DFT results

crystal & system & theory & remark & result \\
\hline
α-cristobalite SiO$_{2}$(101) slab with single (Q3) silanols at a coverage of 4.9 nm⁻² & O atom (in C4H13N2O3Si; bonded to O and C) of the adsorbed product of the step O-SiH(NMe2)2* + O3 → O-SiH(NMe2)(NMeCH2-OOOH)* (earlier: SiH(NMe2)3 binds at O-H and loses NMe2 as HNMe2), at a coverage of 0.61/nm² & r2SCAN+rVV10 & the product may have lower forms & r(O-O) 1.45 Å; O–C bond length 1.46 Å; Δz above the uppermost heavy atom of the adsorbate-free surface 1.6 Å \\
clean c-TaN(100) with a distorted structure & O atom (bonded to O, and to Ta of the surface; one of 2 alike) of intact adsorbed O3, at a coverage of 0.65/nm² & r2SCAN+rVV10 & the thin slab distorts; the surface is metastable, as it has a lower form; at best metastable, as a reacted form is lower & r(O-O) 1.45 Å; bond length between adsorbate O and surface Ta 1.94 Å; Δz above the uppermost heavy atom of the adsorbate-free surface 1.5 Å \\